Simulation summary

We ran DFT-HSE06 on CdZnSeTe in I212121 and found that its average volume per atom is 29 Å^3/atom.
When monoclinic Ta₃CuAl₂ in Pm is calculated with DFT-PBEsol, the average distance from the Ta site to the atoms in its nearest-neighbour shell is 2.880 Å.
We ran r2SCAN+D3(BJ) on tetragonal BaMgBiF in P4/nmm and found that its lowest zone-centre optic mode frequency (negative when imaginary) is 61.40 1/cm, its mean electronic dielectric constant ε_∞ is 7.140 and its static refractive index n(0) averaged over directions is 2.672.
When NbCo3 in Fmmm is calculated with DFT-HSE06, the computed band-gap energy is 0.0 eV.
We ran DFT-r2SCAN on orthorhombic BaSr₃ZnAu in Pmm2 and found that its average volume per atom is 39 Å^3/atom.
We ran DFT-PBEsol on Na2LiI3Br6 in C2/m (remark: doubtful) and found that its mean electronic dielectric constant ε_∞ is 4.379 and its static refractive index n(0) averaged over directions is 2.093.
When tetragonal MgCu₂SnS₄ in P4̄2m is calculated with MS-PBEl, the formation enthalpy is -0.5 eV/atom.
We ran HSEsol on orthorhombic In₃NP₂ in Imm2 and found that its computed min. direct gap is 0.170 eV.